DFT results

r2SCAN-D4/SMD//B3LYP-D4 predicts that the aqueous cleavage of the Zn-O bond of Zn(OH)(H2O)2-OSn(OH)3 (a cluster model of an oxide of In, Ga, Zn or Sn, such as IGZO or ITO) by acid hydrolysis with H3O⁺ (microsolvated by 3 additional H2O, c(etchant) = 1 mol/L, bond hydrolysis) (remark: this method missed its lab check; the change with temperature is unreliable; a structure keeps a stray imaginary mode; the metal has fewer neighbors than in many solids, so may react far more easily than its film; the metal may hold too few waters; ωB97M-V's barriers on metals are below measured ones; forms with a further bridge, which can be much lower, were left out) has a log10 of the Eyring rate constant per bond (s⁻¹) at 80 °C and 1 M etchant of 7.9 and a log10 of the Eyring rate constant per bond (s⁻¹) at 160 °C and 1 M etchant of 8.5.
PBEsol on HSE06 geometries predicts that P on the N site in beta-Si₃N₄ (P6₃/m) (charge +1, spin 1/2, on the N site with 3 Si at a mean 1.73 Å, about C3h symmetry, nucleus: Si with 4 N at 1.72 to 1.74 Å, 3.97 Å from the atom with the most spin, mean of 6 alike) (remark: this charge is never the stable one) has an atomic spin population (Voronoi partitioning) of 0.000 electrons.
non-spin-polarized r2SCAN+rVV10//rev-vdW-DF2 gives the surface reaction SiClF₃(a) → SiClF₂(a) + F(a) over IrSi(011) (remark: the same calculation in rev-vdW-DF2 missed its lab check; these minima needn't be the lowest) a forward reaction barrier relative to the local minimum directly before the TS of 0.569 eV and a reverse Ea from the product-side minimum next to the TS of 2.126 eV.
r2SCAN+rVV10 gives the band of the symmetric C-H stretch of CH3 bonded to N (3 modes per cell) at the reacting site before the step O-H* + O-Hf(NEtMe)3* → (O)2Hf(NEtMe)2* + HNEtMe (earlier: Hf(NEtMe)4 binds at O-H and loses NEtMe as HNEtMe) on amorphous SiO2 with 4.1 OH per nm² (1.5 nm² cell) (remark: not checked against measurements; one small patch, and a learned potential made the glass) an infrared intensity per cell for polarization perpendicular to the surface of 73 km/mol.
DFT-r2SCAN predicts that a Zn atom (bonded to 4 O; 3.47 Å from the defect) at interstitial H (charge -1; as H on metal; nearest metals Zn at 1.6 Å, Zn at 1.9 Å, In at 2.7 Å, Zn at 2.9 Å and Zn at 2.9 Å) in non-crystalline In-Zn oxide of metal composition In:Zn = 1:3 (remark: such values missed their lab check; a learned potential made the glass; usually not the lowest form at this charge; includes a lasting rearrangement of the glass) has a ⁶⁷Zn quadrupole coupling constant (C_Q) of 22.7 MHz and an electric field gradient asymmetry parameter of 0.69.
rev-vdW-DF2 with spin-orbit coupling predicts that a 6-layer stack of BN in Ab Bc Ab Bc Ab Bc stacking (sites labeled bottom to top, uppercase for anions and lowercase for cations) (remark: not checked against measurements) has a valence band maximum at the K point with respect to the top-surface vacuum level of -5.904 eV, a VBM weight on layer 1 from the bottom of 98 %, a VBM weight on layer 2 from the bottom of 0.00 %, a VBM weight on layer 3 from the bottom of 2 %, a VBM weight on layer 4 from the bottom of 0.00 % and a VBM weight on layer 5 from the bottom of 0.00 %.
PBE0-D3(BJ)//ωB97X-D3(BJ) predicts that the gas-phase dissociation SiCl2(OtBu) → SiCl2 + OtBu (remark: not checked against measurements) has a bond dissociation energy D_0 of 3.13 eV.
HSE06 on r2SCAN geometries predicts that an O atom (bonded to 1 Ga and 2 Zn at 1.88 to 1.93 Å) in non-crystalline Ga-Zn oxide of metal composition Ga:Zn = 5:1 (quenched sample no. 1, free of defects) (remark: such values missed their lab check; a learned potential made the glass) has an oxygen-17 quadrupolar coupling C_Q of 5.56 MHz.